With rev-vdW-DF2, we obtain for the reaction C2H5* → CH3* + CH2* on Ir(211) (remark: this method missed its lab check) an activation energy from the adsorbed reactant of 1.01 eV.